{"compound": "α-aluminium oxide", "system": "substitutional Mg on the Al site adjacent to substitutional Zn on the Al site, charge -1, spin 1/2, about C1 symmetry, nucleus: O with 3 Al at 1.83 to 1.94 Å and 1 Zn at 1.92 Å, 3.92 Å from the atom with the most spin", "method": "r²SCAN on HSE06 geometries", "remark": "HSE06, which gave the structure, may spread the hole too far", "¹⁷O CQ [MHz]": 2.69, "integrated spin magnetization in the atom's Voronoi volume [electrons]": 0.092}
{"compound": "H interstitial in amorphous In-Ga-Zn-O (In:Ga:Zn = 2:2:1)", "system": "168-atom model no. 1, EF = E_CBM, chemical potential from ½H2", "method": "DD-PBE0", "remark": "a learned potential made the glass; not checked against measurements", "formation energy at the most stable site in charge state +1 [eV]": -0.72, "formation energy of a hydroxyl with two nearby trapped electrons at the most stable site in charge state -1 [eV]": 0.05}